First-principles data

r2SCAN predicts that the (11-20) surface of Pb3Sn2Se4Te [R3m] (6.5 Å film) has a valence band maximum below the vacuum level of 4.57 eV.

r²SCAN+rVV10 gives a neutral Sn vacancy in SnGe7 [P-4m2] (32-atom cell, Ge-rich) (remark: doubtful: it includes the strain energy of another functional's geometry) a formation energy E<sub>f</sub> of 2.84 eV.

HSEsol predicts that the (001) face of ScCo<sub>4</sub>Sn<sub>2</sub>Ge<sub>4</sub> [I-42m, tetragonal] (12.4 Å slab) has a D(E) averaged from about 0.2 eV below to about 0.2 eV above E<sub>F</sub> of 0.345 states/eV per atom.

HSE06 gives the (10-10) face of WCoGe [P-62m, hexagonal] (5.2 Å slab) a total magnetic moment per atom of 0.80 μ_B/atom.

PET-OMAD-S (machine-learned potential) predicts that CaIn<sub>2</sub>Ir<sub>4</sub>Ge<sub>4</sub> [I-42m, tetragonal] has a mean atomic volume of 18.8 Å^3/atom.

rev-vdW-DF2 predicts that TaNb<sub>2</sub>WS<sub>8</sub> [Pmm2, orthorhombic] has a D(E) averaged from about 0.4 eV below to about 0.4 eV above E<sub>F</sub> of 0.562 states/eV per atom.

r2SCAN gives MgCo<sub>2</sub>P<sub>2</sub> [Fmmm, orthorhombic] a Θ<sub>D</sub> (elastic) of 558.5 K.

PBEsol predicts that a neutral iodine antisite on the germanium site (I<sub>Ge</sub>) in KGeO<sub>6</sub>I [P312, trigonal] (54 atoms/cell) (remark: doubtful: the moment doesn't fit the electron count, so bands are partly filled on this k-mesh) has a total magnetization of the cell of 0.643 Bohr magnetons and a largest local magnetic moment (spin contribution) of 0.030 Bohr magnetons.

r²SCAN+D3(BJ) gives a neutral sulfur vacancy (V<sub>S</sub>) (site 4 of 5) in Ti<sub>2</sub>Mo<sub>2</sub>S<sub>5</sub>Se<sub>3</sub> [P3m1, trigonal] (36 atoms/cell) a D(E) averaged from about 0.4 eV below to about 0.4 eV above E<sub>F</sub> of 0.343 states/eV per atom.

r²SCAN+rVV10 predicts that the (110) face of KTaN<sub>2</sub> [I-42d, tetragonal] (8.2 Å slab) has a specific surface energy of 1.96 J m-2.

r2SCAN gives a neutral Sn vacancy (next to 4 S and 2 Te) in Pb3Sn2S3Te2 [Cm] (30-atom cell) an average outward breathing displacement of the defect's nearest neighbours of 0.195 Å and a largest atomic shift in the host crystal of 0.757 Å.

r2SCAN gives gold incorporated on the beryllium sublattice (Au<sub>Be</sub>) in BeCd<sub>3</sub>Te<sub>4</sub> [P-43m, cubic] (sublattice concentration 1/4) a cell parameter a of 6.363 Å, an average of the 4 shortest interatomic distances from the doping site of 2.732 Å and a change in cell volume per atom of 1.598 %.

HSE06 gives Cd<sub>5</sub>S<sub>3</sub>Se<sub>2</sub> [C2, monoclinic] a calculated largest gap near E<sub>F</sub> of 1.799 eV and a calculated gap between the highest occupied and lowest unoccupied levels of 1.799 eV.

r2SCAN predicts that the (010) face of zirconium orthogermanate (ZrGeO<sub>4</sub>) [P2<sub>1</sub>/c, monoclinic] (9.3 Å slab) has a specific surface energy of 1.17 J m-2.

PBEsol gives HfCuZn [P-62m, hexagonal] a formation energy per atom of -0.24 eV/atom.

PBEsol gives the (11-20) surface of TiVMo2N4 [P3m1] (4.2 Å film) a calculated bandgap energy of 0.00 eV.